DFT results

Compound, Space group, Case, Functional, Result
argutite (germania), -, "oxygen-site vacancy complexed with a nitrogen atom occupying an oxygen lattice site, C1 geometry, q = -1", RPBE at r²SCAN's lattice, average N–Ge bond length over 3 bonds to the defect N 1.830 Å
diamond-cubic Ge, Fd-3m, "B on Ge's site next to N on Ge's site, at the measured lattice, charge 0, C3v symmetry", DFT (PBEsol), "mean bond length d_N–Ge from the defect N to its 3 nearest Ge atoms (64-atom host supercell, 1×1×1 k-mesh) 1.954 Å; mean bond length d_B–Ge from the defect B to its 3 nearest Ge atoms (64-atom host supercell, 1×1×1 k-mesh) 2.060 Å"